{"compound": "ordered Ba0.2Sr0.8O", "space_group": "C2/m", "method": "DFT (r2SCAN)", "calculated smallest direct gap [eV]": 3.432}
{"compound": "zinc-blende SiGe", "space_group": "F-43m", "system": "-1% uniaxial strain along [001]", "method": "hybrid DFT (HSE06)", "calculated smallest direct gap [eV]": 2.548, "hole mass (harmonic mean over directions) [m_e]": 0.183, "energy relative to the unstrained cell [meV/atom]": 0.800, "uniaxial stress, positive in tension [GPa]": -1.215}
{"compound": "Li2TlGaSe4", "space_group": "I-42m", "system": "+3% shear strain between [001] and [110]", "method": "hybrid DFT (HSE06)", "calculated smallest direct gap [eV]": 1.567, "hole mass (harmonic mean over directions) [m_e]": 0.418, "energy relative to the unstrained cell [meV/atom]": 1.347, "shear stress [GPa]": 0.574}
{"compound": "Ge3AsO4F3", "space_group": "R3", "system": "at 8 GPa", "method": "hybrid DFT (HSE06)", "calculated smallest direct gap [eV]": 4.612}
{"compound": "C4H16Cl6N2Pt", "space_group": "Immm", "system": "-2.4% uniaxial strain along [100], other dimensions held", "method": "B3LYP", "calculated smallest direct gap [eV]": 3.882}
{"compound": "PbCdSTe", "space_group": "R3m", "system": "-1.5% biaxial strain in the (0001) plane", "method": "OFR2", "calculated smallest direct gap [eV]": 0.700}
{"compound": "K2HgSe2", "space_group": "C2/m", "method": "r2SCAN+D4", "calculated smallest direct gap [eV]": 2.135}
{"compound": "ordered Hf0.5Zr0.5O2", "space_group": "P-4m2", "system": "+2.4% biaxial strain in the (001) plane, other dimensions held", "method": "rev-vdW-DF2", "calculated smallest direct gap [eV]": 4.010}
{"compound": "LiGeP", "space_group": "R3m", "method": "hybrid DFT (HSE06)", "calculated smallest direct gap [eV]": 2.042, "hole mass (harmonic mean over directions) [m_e]": 0.422}
{"compound": "Rb2ZrClBr5", "space_group": "I4mm", "method": "LAK", "calculated smallest direct gap [eV]": 3.289}
{"compound": "Bi3SbS2Te4", "space_group": "R3m", "system": "-1.2% biaxial strain in the (0001) plane", "method": "rev-vdW-DF2", "calculated smallest direct gap [eV]": 0.527}
{"compound": "Xe", "space_group": "Fm-3m", "system": "at 4 GPa", "method": "evGW0@r2SCAN", "calculated smallest direct gap [eV]": 9.646, "observed": "Xe (solid, Fm-3m) at ambient pressure: band gap 9.28 eV (exciton absorption spectrum)"}